rhombohedral Li<sub>4</sub>AuCuSb<sub>2</sub> [R3m, #160] by PET-OMat-S (machine-learned potential) => formation energy -0.48 eV per atom
TiCrO3 [R32] by PBE+U (remark: doubtful) => net magnetic moment 0.40 μB per atom
tetragonal Ti<sub>5</sub>CoSb<sub>2</sub> [I4/mcm, #140], -1.5% biaxial strain in the (100) plane by PBE => computed band gap 0.00 eV
hexagonal MoHf<sub>2</sub>C<sub>3</sub> [P6<sub>3</sub>mc, #186] by PET-OMat-S (machine-learned potential) => volume 14.7 Å³ per atom
Mg2PdZn [P4/mmm], -2% uniaxial strain along [110] by PBE => volume 16.8 Å³ per atom
rhombohedral B<sub>5</sub>P<sub>3</sub>As<sub>2</sub> [R3m, #160], +2% biaxial strain in the (0001) plane by LDA => hole mass (harmonic mean over directions) 0.270 m_e, energy relative to the unstrained cell 12.43 meV/atom, mean in-plane stress, positive in tension 7.928 GPa
NbSiC2 [P3m1] by PET-OMat-S (machine-learned potential) => elastic constant C44 23.08 GPa, Poisson's ratio (Hill average) 0.354
Cd4SnSeTe4 [R3m] by LDA (remark: doubtful) => density of states within about 0.2 eV of the Fermi level 0.224 states/eV per atom
trigonal Ga<sub>2</sub>InP<sub>3</sub> [P3m1, #156], -0.75% biaxial strain in the (0001) plane by optB88-vdW => computed band gap 0.89 eV
rhombohedral K<sub>2</sub>CdSe<sub>2</sub>O<sub>6</sub> [R-3m, #166] by PBE0@PBE => computed smallest direct gap 6.424 eV
orthorhombic LaLu<sub>2</sub>NbO<sub>7</sub> [Cmcm, #63] by MACE-MPA-0 (machine-learned potential) => lowest optical phonon at the zone centre (negative if imaginary) -89.17 cm⁻¹
VWSe2Te2 [P-6m2] by LDA => net magnetic moment 0.10 μB per atom
TaNb5As3P3 [Cm] by PET-OMat-S (machine-learned potential) => formation energy -0.81 eV per atom
hexagonal Cs<sub>3</sub>Ni<sub>2</sub>ZnF<sub>9</sub> [P6<sub>3</sub>/mmc, #194] by PBE+U => lattice constant a 6.147 Å, lattice constant c 14.79 Å
GeSc<sub>2</sub>Te<sub>4</sub>, two-dimensional crystal by HSEsol => electron affinity 4.27 eV
CdZnTe2 [P-4m2], -3% biaxial strain in the (001) plane by PBE => hole mass (harmonic mean over directions) 0.151 m_e, energy relative to the unstrained cell 9.787 meV/atom, mean in-plane stress, positive in tension -1.572 GPa
MgHgSe2 [P3m1], -1.5% uniaxial strain along [1-100] by vdW-DF-cx => lowest optical phonon at the zone centre (negative if imaginary) 28.12 cm⁻¹
InH2F [P4/mmm], +1.5% uniaxial strain along [001] by PBEsol => volume 15.3 Å³ per atom
monoclinic ordered Ge<sub>0.4</sub>Si<sub>0.6</sub>O<sub>2</sub> [C2, #5] by rigid-ion Morse (force field) (remark: without LO-TO splitting) => highest zone-center phonon frequency 1039 cm⁻¹
Ru11Pt [Pmm2], +1.5% uniaxial strain along [100], other dimensions held by r2SCAN => density of states within about 0.4 eV of the Fermi level 0.858 states/eV per atom, energy relative to the unstrained cell 5.308 meV/atom, uniaxial stress, positive in tension 8.095 GPa
3C-SiC by PBEsol => formation energy -0.27 eV per atom [measured: formation enthalpy = -66.9 kJ/mol (cubic, 298 K)]
monoclinic ordered Mg<sub>0.2</sub>Zn<sub>0.8</sub>O [Cm, #8], -1.2% biaxial strain in the (100) plane by rigid-ion Morse (force field) => energy relative to the unstrained cell 1.811 meV/atom, mean in-plane stress, positive in tension -2.054 GPa
AuCuSn2 [Pnnm], +2% uniaxial strain along [010] by SCAN => density of states within about 0.2 eV of the Fermi level 0.312 states/eV per atom
monoclinic ordered Zr<sub>0.25</sub>Ti<sub>0.75</sub>O<sub>2</sub> [P2, #3], at 5 GPa by GFN1-xTB (tight binding) (remark: without LO-TO splitting) => highest zone-center phonon frequency 727 cm⁻¹
orthorhombic ordered Zr<sub>0.125</sub>Ti<sub>0.875</sub>Si [Pmmm, #47] by revTPSS (remark: doubtful: it includes the strain energy of another functional's geometry) => formation energy -0.65 eV per atom
tetragonal Ba<sub>3</sub>HfZr<sub>2</sub>O<sub>9</sub> [P4/mmm, #123], at 3 GPa by PBE => mean electron effective mass 0.48 electron masses
trigonal WPtSe<sub>4</sub> [P3m1, #156] by rVV10 => formation energy -0.22 eV per atom
tetragonal ordered LiTa<sub>0.5</sub>Nb<sub>0.5</sub>O<sub>3</sub> [P4/m, #83], at 10 GPa by PBEsol => computed smallest direct gap 2.261 eV
monoclinic ordered W<sub>0.5</sub>Mo<sub>0.5</sub>O<sub>3</sub> [P2<sub>1</sub>, #4], -1% biaxial strain in the (001) plane by r2SCAN => lattice constant a 3.898 Å, lattice constant b 7.519 Å, lattice constant c 7.562 Å, density 5.630 g/cm³, mean distance to the nearest neighbour 1.778 Å, shortest distance from W to its first shell of neighbours 1.780 Å
tetragonal LaOCl [P4/nmm, #129], -3% biaxial strain in the (001) plane by HSE06@PBE => computed smallest direct gap 6.119 eV
tetragonal RbCuTiN<sub>2</sub> [P-4m2, #115], -0.8% biaxial strain in the (110) plane by PBEsol => lattice constant a 3.558 Å, lattice constant c 6.380 Å, density 4.625 g/cm³, mean distance to the nearest neighbour 2.181 Å, shortest distance from Ti to its first shell of neighbours 2.007 Å, longest distance from Ti to its first shell of neighbours 2.007 Å
SnBiSbTe4, sheet, -1% biaxial strain in its plane by PBE => electron affinity 4.10 eV